PbGe2O6 in P-31m | r²SCAN+rVV10 | K_0: 196 GPa
NiPt4Te4 in P2/m | r²SCAN | K_0: 101 GPa
BaLaSe2 in R-3m | r²SCAN | K_0: 54 GPa
Ti2TaAu3C2 in R-3m | r²SCAN | K_0: 182 GPa
Sr3AsBr3 in Pm-3m | r²SCAN | K_0: 32 GPa
Pa3LiO8 in I4/mmm | r²SCAN | K_0: 192 GPa
FeAs3 in P21/c | r²SCAN | K_0: 96 GPa
SnAgBaLiS4 in I-4 | r²SCAN+rVV10 | K_0: 45 GPa